DFT results

Crystal, System, Functional, Remark, Result
Si(100)-(2×1) slab with one OH at the same end of every dimer in a row and one H at the opposite end, "surface Si atom (bonded to O and 2 Si, and to F of the adsorbate; 1.5 Å below the adsorbate-free surface's top heavy atom) beside reacted XeF2 (split into Xe (with no bond to the surface) and 2 × F (on Si)), surface coverage 0.85 nm⁻²", r2SCAN on r2SCAN+rVV10 geometries, other products may be lower, "Si Bader charge (ground state) 1.52 e; Si Bader charge (core-hole state, incl. hole charge) 0.89 e"
"dried amorphous SiO2, with strained, exposed Si and 1.4 free OH per nm²", "surface Si atom (bonded to 4 O; 2.3 Å below the adsorbate-free surface's top heavy atom) beside intact adsorbed TaCl5, coverage 0.69 per nm²", r2SCAN on r2SCAN+rVV10 geometries, "one small patch, and a learned potential made the glass; the surface is metastable, as it has a lower form; at best metastable, as a reacted form is lower; a bond of the surface opens", "Si Bader charge (ground state) 3.20 e; Si Bader charge (core-hole state, incl. hole charge) 3.38 e"
sinoite (disilicon dinitride oxide), "N vacancy (VN), charge +1, atom: Si with 1 O at 1.61 Å and 2 N at 1.71 to 1.72 Å, 1.7 Å from the defect", r2SCAN, the vacancy's electrons may be shared out unevenly, net Bader charge on Si in the ground state 2.46 e; defect-induced change in the Bader charge on silicon -0.67 e
(0001) surface of β-Si3N4 with NH2 and NH coverages of 6.0 and 6.0 nm⁻², "Si atom (bonded to 4 F, and to N of the surface) of intact adsorbed SiF4, surface coverage 0.67 nm⁻²", r2SCAN on r2SCAN+rVV10 geometries, -, "Si Bader charge (ground state) 3.25 e; Si Bader charge (core-hole state, incl. hole charge) 3.46 e; increase in the adsorbate's Bader electron population with the core hole (an overestimate of the charge transfer) 0.32"
"bare, unpassivated NiSi(010) (space group No. 62, Pnma setting, b shortest)", "surface Si atom (bonded to 4 Ni and Si, and to F of the adsorbate; 0.1 Å above the adsorbate-free surface's top heavy atom; one of 2 alike) beside reacted octafluorocyclobutane (split into C4F6 (with no bond to the surface) and 2 × F (on Si)), surface coverage 0.89 nm⁻²", r2SCAN on r2SCAN+rVV10 geometries, "the thin slab distorts; the surface is metastable, as it has a lower form; other products may be lower", "Si Bader charge (ground state) 1.06 e; Si Bader charge (core-hole state, incl. hole charge) 0.41 e"
Si-terminated bare CoSi2(111) surface (outermost trilayer Si-Co-Si), "surface Si atom (bonded to 2 Co and Si, and to 2 O of the adsorbate; 1.3 Å below the adsorbate-free surface's top heavy atom) beside reacted O3 (split into 2 × O (on Si) and O (on Co and Si)), surface coverage 0.91 nm⁻²", r2SCAN on r2SCAN+rVV10 geometries, other products may be lower, "Si Bader charge (ground state) 1.60 e; Si Bader charge (core-hole state, incl. hole charge) 0.94 e"